Calculated properties

## Ca2 Mg1 Pt2 (Immm, no. 71), (100) surface, 4.3 Å film
r2SCAN+rVV10+SOC results
remark: doubtful
average DOS within approximately ±0.2 eV of the Fermi level: 0.496 states/eV per atom

## Co1 Pt2 Rh5 V4 (C2/m, no. 12)
optPBE-vdW results
average DOS within approximately ±0.4 eV of the Fermi level: 1.060 states/eV per atom
V2Rh3Pt–V2Co3Pt mixing energy (Cmmm endmembers as reference): 4.740 meV atom⁻¹

## Hg2 S1 Te2 Zn1 (P3m1, no. 156), (11-20) surface, 8.7 Å film
TASK results
electron affinity χ: 3.8 eV

## Fe1 Rh1 Ta1 Zn1 (F-43m, no. 216), (110) surface, 10.6 Å film
PBEsol results
average DOS within approximately ±0.2 eV of the Fermi level: 0.622 states/eV per atom
spin polarization ratio near the Fermi energy: -33.44 %
largest atomic spin magnetic moment: 1.738 Bohr magnetons

## S4 Se2 Ti1 Zr2 (Cm, no. 8), 2D form, 2 layers
r2SCAN+D3(BJ) results
remark: doubtful
E_vac − E_VBM: 6.1 eV

## Bi4 Se1 Y5 (I4/m, no. 87)
HISS results
average DOS within approximately ±0.2 eV of the Fermi level: 0.198 states/eV per atom

## Pt2 Si4 Ti1 W1 (P4/mmm, no. 123), Ta_Ti, 1 in 4
r2SCAN results
a: 4.144 Å
unit-cell edge length c: 6.536 Å
average distance from the impurity site to the 14 nearest atoms: 2.857 Å
relative change in volume per atom: 0.358 %

## Nb1 Se4 Zr1, Sb_Zr in a sheet, 1 in 6
PBEsol results
vacuum work function: 5.3 eV